Computed values

| Formula | Symmetry | Functional | K_0 [GPa] |
|---|---|---|---|
| TaNbC2 | P3m1 | PET-MAD-S 1.6 (machine-learned potential) | 238 |
| YCd3 | Fm-3m | rev-vdW-DF2 | 60 |
| AlIn2P2As | I-4m2 | GGA-PBEsol | 69 |
| Ga3Al2P2Sb3 | Cm | PET-OMat-S (machine-learned potential) | 56 |